{"compound": "InZn3AgS5", "space_group": "P1, triclinic", "method": "r²SCAN", "remark": "without LO-TO splitting", "top zone-centre optical mode [cm⁻¹]": 346}